DFT results

Task: estimate the DFT (PBE) result for Fe2CoPd (space group P4/mmm) (biaxially strained by -3.6% in the (001) plane).
Answer: relative change in the (001) interplanar spacing 4.891 %

Q: What does DFT (PBEsol) give for CsNaCl2 (space group Cmcm)?
A: The cell volume per atom is 30.0 Å³ per atom.